BeS (space group P-3m1, no. 164) by r2SCAN+rVV10 -> distance between the nearest beryllium and sulfur atoms 2.08 Å
Ba2AuTeSe5 (space group Cmc21, no. 36) by r2SCAN+rVV10 -> distance between the nearest gold and selenium atoms 2.48 Å, distance between the nearest tellurium and selenium atoms 2.62 Å, distance between the nearest barium and selenium atoms 3.17 Å
Li2CePrO2Se2 (space group P4mm, no. 99) by r2SCAN -> distance between the nearest cerium and oxygen atoms 2.35 Å, distance between the nearest praseodymium and oxygen atoms 2.37 Å, distance between the nearest lithium and selenium atoms 2.54 Å
K2AcReN4 (space group I-4, no. 82) by r2SCAN -> distance between the nearest rhenium and nitrogen atoms 1.82 Å, distance between the nearest actinium and nitrogen atoms 2.45 Å, distance between the nearest potassium and nitrogen atoms 2.71 Å
TmCdInCl6 (space group P-31c, no. 163) by r2SCAN+rVV10 -> distance between the nearest thulium and chlorine atoms 2.60 Å, distance between the nearest cadmium and chlorine atoms 2.63 Å, distance between the nearest indium and chlorine atoms 3.13 Å
C9H10N2O5 (space group P-1, no. 2) by r2SCAN+rVV10 -> distance between the nearest hydrogen and oxygen atoms 1.00 Å, distance between the nearest hydrogen and nitrogen atoms 1.01 Å, distance between the nearest carbon and hydrogen atoms 1.08 Å, distance between the nearest carbon and oxygen atoms 1.21 Å, distance between the nearest carbon and nitrogen atoms 1.32 Å
Ta14NbW (space group Cmmm, no. 65) by r2SCAN -> distance between the nearest tantalum and tungsten atoms 2.79 Å, distance between the nearest tantalum and niobium atoms 2.81 Å, nearest-neighbour Ta–Ta distance 2.83 Å
Cs2Pt3USe6 (space group Fmmm, no. 69) by r2SCAN+rVV10 -> distance between the nearest platinum and selenium atoms 2.46 Å, distance between the nearest uranium and selenium atoms 2.84 Å, distance between the nearest cesium and selenium atoms 3.46 Å
BaCaLa (space group P4/nmm, no. 129) by r2SCAN -> nearest-neighbour La–La distance 3.71 Å, distance between the nearest calcium and lanthanum atoms 3.93 Å, nearest-neighbour Ba–Ba distance 4.05 Å
C13H11NO5S (space group P-1, no. 2) by r2SCAN+rVV10 -> distance between the nearest carbon and hydrogen atoms 1.08 Å, distance between the nearest carbon and oxygen atoms 1.19 Å, distance between the nearest oxygen and nitrogen atoms 1.37 Å, nearest-neighbour C–C distance 1.38 Å, distance between the nearest carbon and sulfur atoms 1.79 Å
Li4MgPt2Al (space group P-4m2, no. 115) by r2SCAN -> distance between the nearest lithium and platinum atoms 2.58 Å, distance between the nearest platinum and aluminum atoms 2.58 Å, nearest-neighbour Li–Li distance 2.62 Å, distance between the nearest lithium and magnesium atoms 2.69 Å
Sr3Ga2HfO8 (space group P-3m1, no. 164) by r2SCAN -> distance between the nearest gallium and oxygen atoms 1.75 Å, distance between the nearest hafnium and oxygen atoms 2.06 Å, distance between the nearest strontium and oxygen atoms 2.25 Å
Ta3W13 (space group Amm2, no. 38) by r2SCAN -> nearest-neighbour W–W distance 2.73 Å, distance between the nearest tantalum and tungsten atoms 2.76 Å
C10H16Cl3N5Os (space group C2/c, no. 15) by r2SCAN+rVV10 -> distance between the nearest nitrogen and hydrogen atoms 1.01 Å, distance between the nearest carbon and hydrogen atoms 1.08 Å, distance between the nearest carbon and nitrogen atoms 1.34 Å, distance between the nearest osmium and nitrogen atoms 1.64 Å, distance between the nearest osmium and chlorine atoms 2.37 Å
Y3Ti3Rh9Si2 (space group P-62m, no. 189) by r2SCAN -> distance between the nearest rhodium and silicon atoms 2.39 Å, distance between the nearest titanium and rhodium atoms 2.57 Å, distance between the nearest yttrium and rhodium atoms 2.94 Å
Ca2In3Si2 (space group C2/m) by r2SCAN -> nearest-neighbour Si–Si distance 2.33 Å, distance between the nearest indium and silicon atoms 2.80 Å, distance between the nearest calcium and silicon atoms 3.07 Å
Tl2InGaSe4 (space group I-4, no. 82) by r2SCAN+rVV10 -> distance between the nearest gallium and selenium atoms 2.41 Å, distance between the nearest indium and selenium atoms 2.59 Å, distance between the nearest thallium and selenium atoms 3.17 Å
Y2Ir4Ge3Si (space group P-4m2, no. 115) by r2SCAN -> distance between the nearest iridium and germanium atoms 2.41 Å, distance between the nearest iridium and silicon atoms 2.44 Å, distance between the nearest yttrium and iridium atoms 3.19 Å
Ca2LaPt9 (space group R-3m, no. 166) by r2SCAN -> nearest-neighbour Pt–Pt distance 2.68 Å, distance between the nearest calcium and platinum atoms 3.10 Å, distance between the nearest lanthanum and platinum atoms 3.12 Å
Ag3Zn2Al (space group P4/mmm, no. 123) by r2SCAN -> distance between the nearest silver and zinc atoms 2.71 Å, distance between the nearest silver and aluminum atoms 2.74 Å
Ta4MoFe (space group P4/mmm, no. 123) by r2SCAN -> distance between the nearest tantalum and iron atoms 2.70 Å, distance between the nearest tantalum and molybdenum atoms 2.75 Å
Ti4Co9 (space group R-3m, no. 166) by r2SCAN -> nearest-neighbour Co–Co distance 2.32 Å, distance between the nearest titanium and cobalt atoms 2.48 Å
PdZn2Al (space group P63/mmc, no. 194) by r2SCAN -> distance between the nearest palladium and aluminum atoms 2.44 Å, distance between the nearest palladium and zinc atoms 2.59 Å
C14H14F2N2NiO10S2 (space group P-1, no. 2) by r2SCAN+rVV10 -> distance between the nearest oxygen and sulfur atoms 1.45 Å, distance between the nearest nickel and oxygen atoms 2.04 Å